{"compound": "alpha-cristobalite-like CO₂(100) surface", "system": "8.0 Å thick film", "method": "r2SCAN meta-GGA", "ionization potential [eV]": 8.66}
{"compound": "TiSiO₄(010) surface", "space_group": "No. 65", "system": "9.5 Å thick film", "method": "DFT-LDA", "ionization potential [eV]": 7.83}
{"compound": "Ge₂SiC(112̄0) surface", "space_group": "No. 156", "system": "7.1 Å thick film", "method": "DFT-LDA", "ionization potential [eV]": 4.54}
{"compound": "ScNbO₄(001) surface", "space_group": "No. 88", "system": "8.0 Å thick film", "method": "DFT (PBE)", "ionization potential [eV]": 7.59}
{"compound": "ZrO₂", "system": "(001)-oriented film, thickness ≈ 8 Å, S substituted for the outermost O", "method": "HSE06 hybrid DFT", "ionization potential [eV]": 7.26}
{"compound": "Li₂TiO₃(010) surface", "space_group": "No. 15", "system": "12.8 Å thick film", "method": "DFT (PBEsol)", "ionization potential [eV]": 6.43}
{"compound": "GaAl₃Sb₄(112̄0) surface", "space_group": "No. 160", "system": "4.4 Å thick film", "method": "DFT-LDA", "ionization potential [eV]": 5.12}
{"compound": "InTe(110) surface", "space_group": "No. 12", "system": "8.3 Å thick film", "method": "HSEsol", "ionization potential [eV]": 5.60}
{"compound": "CaAl₂PbSi(112̄0) surface", "space_group": "No. 156", "system": "8.7 Å thick film", "method": "PBE+D3(BJ)", "ionization potential [eV]": 3.69}
{"compound": "AlSe", "space_group": "No. 12", "system": "two-dimensional structure, 1 ML", "method": "r2SCAN+D3(BJ)", "ionization potential [eV]": 5.31}
{"compound": "Rb₄PdPtC₄(010) surface", "space_group": "No. 12", "system": "10.7 Å thick film", "method": "DFT (PBEsol)", "ionization potential [eV]": 2.25}
{"compound": "CrOCl", "system": "neutral vacant chlorine site (Vac_Cl) in a sheet, cell size N_atoms = 24", "method": "DFT-LDA", "remark": "doubtful", "ionization potential [eV]": 5.43}
{"compound": "Rh2O3(II)-type Al₂O₃(100) surface", "system": "10.6 Å thick film", "method": "DFT-LDA", "ionization potential [eV]": 6.40}
{"compound": "Y₃In₂N₅(112̄0) surface", "space_group": "No. 166", "system": "6.9 Å thick film", "method": "DFT (PBE)", "ionization potential [eV]": 3.60}
{"compound": "Y₂Ni₂BiSb(112̄0) surface", "space_group": "No. 160", "system": "8.9 Å thick film", "method": "DFT-LDA", "ionization potential [eV]": 3.53}
{"compound": "SnSSe", "space_group": "No. 186", "system": "two-dimensional structure, number of layers: 4", "method": "HSE06@PBE", "remark": "doubtful", "ionization potential [eV]": 6.83}